* body-centered cubic vanadium, +1.5% uniaxial strain along [111], other dimensions held: BLYP N(E) within ~0.2 eV of EF 1.961 states/eV per atom, ⟨vF⟩ 3.657 10⁵ m/s, direction-averaged Drude plasma frequency 7.826 eV, ħω_p,ab 7.813 eV, Drude ħω_p (c-axis component) 7.850 eV, ⟨ρλ⟩ (orientational average) 3.552 10⁻¹⁶ Ω m²; vs experimental value: unstrained V (Im-3m): plasma energy 4.92 eV (from infrared Drude fit, optical), plasma energy 5.29 eV (from infrared Drude fit, optical), plasma energy 5.2 eV
* Zn2ScPd3 [P4/mmm]: BEEF-vdW N(E) within ~0.2 eV of EF 0.331 states/eV per atom
* Rh2PtIn [P4/mmm]: DFT-PBEsol N(E) within ~0.2 eV of EF 0.819 states/eV per atom, ⟨vF⟩ 4.058 10⁵ m/s, Voigt–Reuss–Hill shear modulus 83.55 GPa, VRH Young's modulus 223.0 GPa, elastic tensor component C11 303.3 GPa, elastic tensor component C12 169.2 GPa
* Mo2IrRh [P4/mmm], +0.8% biaxial strain in the (001) plane: PBEsol+SOC N(E) within ~0.2 eV of EF 0.542 states/eV per atom, ⟨vF⟩ 6.586 10⁵ m/s
* HfPtPdAg [I-4m2]: DFT-r2SCAN N(E) within ~0.2 eV of EF 0.340 states/eV per atom, ⟨vF⟩ 5.962 10⁵ m/s
* SrZn2GaSi [I4mm]: DFT-HSE06 N(E) within ~0.2 eV of EF 0.201 states/eV per atom
* AlBAsSb [Pmm2], +3% uniaxial strain along [001]: DFT (LDA) N(E) within ~0.2 eV of EF 0.072 states/eV per atom
* YRu2Cu2C [P4/mmm], on the lattice of YRu2Zn2C: DFT (LDA) N(E) within ~0.2 eV of EF 0.807 states/eV per atom
* ZrTiSb [P4/nmm]: DFT-HSE06 N(E) within ~0.2 eV of EF 0.482 states/eV per atom
* Nb2Ta3 [C2/m]: BLYP N(E) within ~0.2 eV of EF 1.518 states/eV per atom
* SrPdAg4 [P-6m2]: DFT-r2SCAN N(E) within ~0.2 eV of EF 0.274 states/eV per atom, direction-averaged Drude plasma frequency 5.558 eV, ħω_p,ab 5.267 eV, Drude ħω_p (c-axis component) 6.098 eV, ⟨ρλ⟩ (orientational average) 15.19 10⁻¹⁶ Ω m², basal-plane resistivity scaling figure of merit (ρ0λ) 16.84 10⁻¹⁶ Ω m²
* Hf3ZrC [Pm-3m]: DFT-HSE06 N(E) within ~0.2 eV of EF 1.269 states/eV per atom
* LaAuZnGa2 [I-4m2], on the lattice of LaCuZnGa2: HSE12+SOC N(E) within ~0.2 eV of EF 0.268 states/eV per atom
* InS [F-43m]: DFT (LDA) N(E) within ~0.2 eV of EF 0.598 states/eV per atom, ⟨vF⟩ 4.535 10⁵ m/s
* Cu7Ga [Fm-3m]: DFT-r2SCAN (remark: doubtful: the k-mesh, or the interpolation on it, may be too coarse) N(E) within ~0.2 eV of EF 0.239 states/eV per atom
* BaIn2 [Imma], +1.5% biaxial strain in the (001) plane, other dimensions held: WC N(E) within ~0.2 eV of EF 0.218 states/eV per atom, elastic strain energy 3.643 meV atom⁻¹, ⟨σ∥⟩ (tension positive) 1.171 GPa